DFT results

With PET-MAD-S 1.6 (machine-learned potential), we obtain for a neutral carbon antisite on the nitrogen site (site 2 of 3) in Hf2Zr4CN5 (No. 47) (48-atom cell, from the pure elements) a formation energy of 1.49 eV. With DFT-LDA, we obtain for a neutral Al interstitial in In2Al (Fddd) (36-atom cell, In-rich) (remark: doubtful: it includes the strain energy of another functional's geometry) a formation energy of -0.22 eV. With r2SCAN+rVV10, we obtain for the neutral magnesium self-interstitial in Mg3MoO6 (No. 148) (40-atom cell, from the pure elements) (remark: doubtful: it includes the strain energy of another functional's geometry) a formation energy of -0.88 eV. Calculations on a neutral nitrogen monovacancy (next to 1 Hf, 1 Ti and 4 V) in HfTi2VN4 (No. 99) (32-atom cell, from the pure elements) with r2SCAN meta-GGA (remark: doubtful: the cells may be in different spin or electronic states, so their differences needn't come from the stated change) yield a formation energy of 1.94 eV.